Simulation summary

compound; space group; case; theory; remark; result
isolated system of two neutral iron atoms; -; energy: CM frame, scattering: classical, potential: repulsive part, state: lowest found; scalar-relativistic r²SCAN; not checked against measurements; "σ_m at 100 eV 2.89 Å²; σ_m at 300 eV 1.84 Å²; σ_m at 1000 eV 1.02 Å²; σ_m at 3000 eV 0.540 Å²"
a Si dangling bond (backed by three Si) with added H near the interface of SiO2 on Si(001) (model 3); -; 0.9 Å into the Si from interface 2; r2SCAN; "one site in one model; shallow levels aren't counted; a lower structure may be missing"; q for all E_F within the Si band gap 0.00 e
gas-phase reaction e + FeH2 → FeH + H⁺ + 2e; -; -; PBE0-D3(BJ)//ωB97X-D3(BJ); not checked against measurements; thermochemical threshold at 0 K 16.40 eV
a-InGaZnO (In:Ga:Zn = 2:1:1); -; "In atom (neighbours O at 2.06, 2.11, 2.12 and 2.24 Å; H at 1.81 Å; nearest metal Ga at 3.04 Å; 1.81 Å from the defect) at an O vacancy holding two H (charge +2; as one H on metal and a hydroxyl; the missing O was bonded to 3 In; nearest metals In at 1.9 Å, In at 2.1 Å, In at 2.3 Å, In at 3.1 Å and Ga at 3.3 Å)"; HSE06 on r²SCAN geometries; "such values missed their lab check, which had only other elements; a learned potential made the glass"; "¹¹⁵In NMR quadrupolar coupling parameter C_Q 382 MHz; EFG asymmetry parameter η 0.45"
Si(100)-(2×1), with one H on each dimer atom; -; reaction Si-H* + hexyne → Si-(hexyne·H)* (hexyne = 3-hexyne), 1.18 nm² cell; rev-vdW-DF2//r²SCAN+rVV10; not checked against measurements; reaction energy from the separated reactants to the adsorbed products -2.04 eV
amorphous ternary oxide containing indium and gallium in a mole ratio of 1 to 2; -; "O vacancy (charge +1; the missing O was bonded to 2 Ga; nearest metals Ga at 1.7 Å, Ga at 1.9 Å, Ga at 2.6 Å, In at 3.3 Å and In at 3.6 Å)"; HSE06; "not checked against measurements; a learned potential made the glass"; energy relative to the average of the two neighboring charge states (positive if this form is never stable) 0.38 eV
amorphous TiO2 surface with an OH density of 4.1 nm⁻²; -; "reaction O-H* + MoCl5 → O-MoCl4* + HCl at a full inhibitor layer of aniline (bound by aniline + OH* → C6H6N* + H2O; 2.7 per nm²), 10 Pa gas pressure, 1.46 nm² cell"; transition-state theory on rev-vdW-DF2//r²SCAN+rVV10; "not checked against measurements; from a constrained structure, not a true saddle; its electronic state is in doubt; one patch of a glass that a learned potential made; the products lie above the transition state; with estimated vibrations"; "log10 of the net turnover frequency in s⁻¹ at 250 °C, neglecting competing reactions -0.8; log10 of the net turnover frequency in s⁻¹ at 400 °C, neglecting competing reactions -1.0; log10 of the net turnover frequency in s⁻¹ at 550 °C, neglecting competing reactions -1.1"
atomic hydrogen on the bare IrO2(110) surface; -; 0.83/nm² coverage; r²SCAN+rVV10; the thin slab distorts; "substrate deformation energy E_def,sub 0.26 eV; interaction energy between the distorted adsorbate and distorted surface -4.08 eV; nonlocal correlation contribution to the adsorption energy (dispersion) -0.03 eV; adsorption-induced change in zero-point energy 0.31 eV; harmonic wavenumber of the highest-frequency adsorbate mode 3655 cm⁻¹"
H interstitial at the coincidence-lattice interface between C54 TiSi2(001) and Ti-terminated TiN(111); -; most stable interstitial site, one solute atom per 1.38 nm², matched at 7:19 surface cells, rotated by 4.2°, TiN strained by -3.1% and -3.6%, with a the shortest axis and c the longest; r2SCAN; "not checked against measurements; an idealized interface, with no sites tried inside the TiN; may not be fully relaxed; the host has moments that may be an artifact; the interface was relaxed in a higher electronic state"; interstitial segregation energy with respect to bulk TiSi2 (negative if segregation is exothermic) -1.10 eV
amorphous HfO2 surface with an OH density of 6.7 nm⁻²; -; diethyl disulfide adsorbed, A = 1.19 nm² per cell; transition-state theory on HSE06-D3(BJ)//r²SCAN+rVV10; "not checked against measurements; one patch of a glass that a learned potential made"; "E_a(molecular desorption, 250 °C) in the Arrhenius rate law 1.35 eV; lg(k_des/s⁻¹), molecular desorption, T = 150 °C 1.1; lg(k_des/s⁻¹), molecular desorption, T = 250 °C 4.2; lg(k_des/s⁻¹), molecular desorption, T = 350 °C 6.3; lg(k_des/s⁻¹), molecular desorption, T = 450 °C 7.8"
one added water molecule (whole or as two hydroxyls) in amorphous In-Ga-Zn oxide (In:Ga:Zn = 2:1:2); -; at a site beside a void where it rests at charge 0 as two hydroxyls, with O bonded to Zn at 1.90 Å, In at 2.18 Å, and O bonded to Zn at 2.06 Å, Zn at 2.16 Å, Zn at 2.22 Å; r2SCAN; "a learned potential made the glass; not checked against measurements, and a related check on crystals missed; one site in one model; includes a lasting rearrangement of the glass"; reaction energy for dissociation of the molecule into two hydroxyls -0.26 eV
cubic Cu; No. 225; Al_Cu + C_i defect complex, supercell of 108 sites, pair distance 1.98 Å, 4 shared host neighbours, C with 5 neighbouring Cu; r2SCAN; -; shortest C-Cu interatomic distance 1.89 Å
a-SiOₓ (x = 1.5, Si44O66 model); -; reaction Si-Si + HF → Si-F + H-Si of one molecule with one Si-Si bond, at one 2.37 Å bond picked for a low product, with the attacked Si bonded to 3 O and 1 Si, and the leaving Si to 2 O and 2 Si at angles of 99°, 109° and 117° to the bond, in the product; r²SCAN+rVV10; the glass is a bond-switching model; "internuclear distance r(Si–Si), attacked atom to leaving atom 3.83 Å; r(Si_attacked–F_molecule) 1.58 Å; separation of the migrating hydrogen from the molecule-derived fluorine 4.07 Å; leaving Si–transferred H separation 1.49 Å"
zinc-blende GaAs; No. 216; Fe_i center, +1 charge state with 3 unpaired e⁻; r2SCAN; -; "interatomic distance r between Fe and its 4th–6th closest As atoms 2.91 Å; radial spring constant between iron and the 4th to 6th closest arsenic atoms 0.9 eV/Å²"
tetragonal (P42/nmc) ZrO2 with Ca on 3.12% of the cation sites and compensating vacancies on 1.56% of the O sites; -; clamped to the polar phase's (111) plane at +1% biaxial strain, in its own lowest orientation, one quasi-random Zr31CaO63 cell; r2SCAN; not checked against measurements; "smallest of the three pseudocubic lattice parameters 5.121 Å; intermediate pseudocubic lattice parameter 5.122 Å; longest cell edge in the pseudocubic setting 5.241 Å"
α-cristobalite SiO2(101) surface with a single-silanol density of 4.9 nm⁻²; -; "reaction O-Si(nPr)(OMe)2* + H → O-Si(OMe)2* + C3H8 (ligand's removal by a hydrogen atom; following O-H* + Si(nPr)(OMe)3 → O-Si(nPr)(OMe)2* + MeOH; the grafted Si is bonded to one O of the surface), A = 1.63 nm² per surface cell"; transition-state theory on HSE06-D3(BJ)//r²SCAN+rVV10; not checked against measurements; "log10 of the number of barrier crossings per second per free site from the gas at 1 Torr, 100 °C -12.9; log10 of the number of barrier crossings per second per free site from the gas at 1 Torr, 200 °C -9.1; log10 of the number of barrier crossings per second per free site from the gas at 1 Torr, 300 °C -6.5; log10 of the number of barrier crossings per second per free site from the gas at 1 Torr, 400 °C -4.8"